Computed values

PBE run on (1 0 0) ordered Hf0.5Ti0.5O2 surface [I-4m2], 3.9 Å thick layer finished: surface energy = 0.61 J/m²
r2SCAN run on (10-10) ZrN surface [P63/mmc], 5.5 Å thick layer (remark: doubtful: it includes the strain energy of another functional's geometry) finished: surface energy = 1.62 J/m²
SevenNet-l3i5 (machine-learned potential) run on (1 1 0) RhNiAl2 surface [P4/mmm], 8.3 Å thick layer finished: surface energy = 1.53 J/m²
PBE run on (0 1 0) HfZr2Ni3Al3 surface [Amm2], 5.9 Å thick layer (remark: doubtful: it includes the strain energy of another functional's geometry) finished: surface energy = 2.16 J/m²
EAM (force field) run on (0 1 0) Fe3Ni surface [Cmmm], 3.9 Å thick layer finished: surface energy = 1.62 J/m²
PBEsol run on (11-20) ordered ZnS0.5Se0.5 surface [R3m], 5.8 Å thick layer finished: surface energy = 0.48 J/m²
r2SCAN run on (1 0 0) NbMoAs2 surface [Imm2], 10.0 Å thick layer (remark: doubtful: it includes the strain energy of another functional's geometry) finished: surface energy = 2.03 J/m²
SevenNet-l3i5 (machine-learned potential) run on (0 1 0) TiTaAl4 surface [Amm2], 5.8 Å thick layer finished: surface energy = 1.68 J/m²
vdW-DF-C09 run on (1 0 0) LaFeSi surface [P4/nmm], 10.1 Å thick layer (remark: doubtful: it includes the strain energy of another functional's geometry) finished: surface energy = 1.82 J/m²
PBE run on (1 0 0) Al3P2As surface [I-4m2], 9.9 Å thick layer finished: surface energy = 0.83 J/m²
PET-OMat-S (machine-learned potential) run on IrNiSi2 [Pmc21], (010) surface, 11.9 Å film finished: surface energy = 2.56 J/m²
PBEsol+D3 run on (11-20) MgCdZnTe3 surface [P3m1], 4.5 Å thick layer (remark: doubtful: it includes the strain energy of another functional's geometry) finished: surface energy = 0.43 J/m²
PBE run on (0 0 1) C11b MoSi2 surface, 3.9 Å thick layer (remark: doubtful: it includes the strain energy of another functional's geometry) finished: surface energy = 2.31 J/m²
PET-OMat-S (machine-learned potential) run on (1 0 0) BaZn2Ga2 surface [P4/nmm], 6.8 Å thick layer finished: surface energy = 0.62 J/m²
r2SCAN run on (0001) InC surface [P63/mmc], 12.5 Å thick layer (remark: doubtful: it includes the strain energy of another functional's geometry) finished: surface energy = 0.45 J/m²
PBE run on (1 1 0) CoNiSi2 surface [P4/mmm], 5.9 Å thick layer (remark: doubtful: it includes the strain energy of another functional's geometry) finished: surface energy = 0.69 J/m²
AM05 run on (11-20) WC-type NbN surface, 8.8 Å thick layer (remark: doubtful: it includes the strain energy of another functional's geometry) finished: surface energy = 3.15 J/m²
PBE run on CuInSe2 [Pmn21], (100) surface, 4.1 Å film finished: surface energy = 0.21 J/m²
PBEsol+D3 run on (11-20) AuCuSn2 surface [P-3m1], 6.3 Å thick layer (remark: doubtful: it includes the strain energy of another functional's geometry) finished: surface energy = 1.36 J/m²
PBE run on (11-20) ordered Mg0.5Cd0.5S surface [P3m1], 12.2 Å thick layer (remark: doubtful: it includes the strain energy of another functional's geometry) finished: surface energy = 0.44 J/m²
PET-OMat-S (machine-learned potential) run on (10-10) NiAs-type NiSb surface, 10.3 Å thick layer finished: surface energy = 0.89 J/m²
SevenNet-0 (machine-learned potential) run on (1 0 0) ZrNiGe2 surface [Pmn21], 7.8 Å thick layer finished: surface energy = 1.16 J/m²
PET-OMAD-S (machine-learned potential) run on (0 0 1) tetragonal LaNbO4 surface, 11.7 Å thick layer finished: surface energy = 0.37 J/m²
r2SCAN run on (0 0 1) rock-salt MgS surface, 12.9 Å thick layer finished: surface energy = 0.50 J/m²